DFT results

Al diffusion along the (21-31) twin boundary in hcp Ru by DFT-PBEsol (remark: the same calculation in r2SCAN missed its lab check) -> diffusion activation energy along [1̄21̄3̄], including any defect formation 2.69 eV, activation energy including any defect formation (in the plane, perpendicular to [-12-1-3]) 3.16 eV, change in diffusion activation energy from bulk to boundary (direction of lowest activation energy) -2.35 eV, minimum Q_gb plus segregation energy, relative to lattice diffusion -3.00 eV
migration of Mn atoms along the symmetric Σ7 [1̄11] tilt grain boundary on the (321) plane in fcc Cu by DFT (r2SCAN) (remark: this method missed its lab check) -> diffusion activation energy along [1̄11], including any defect formation 1.38 eV, diffusion activation energy along [14̄5], including any defect formation 1.38 eV, change in diffusion activation energy from bulk to boundary (direction of lowest activation energy) -0.50 eV, minimum Q_gb plus segregation energy, relative to lattice diffusion -0.87 eV
migration of Ag along a Σ3 [11̄0](112) symmetric tilt grain boundary in fcc-Rh by DFT (r2SCAN) (remark: this method missed its lab check) -> diffusion activation energy along [11̄0], including any defect formation 2.43 eV, diffusion activation energy along [111̄], including any defect formation 2.64 eV, change in diffusion activation energy from bulk to boundary (direction of lowest activation energy) -1.02 eV, minimum Q_gb plus segregation energy, relative to lattice diffusion -1.39 eV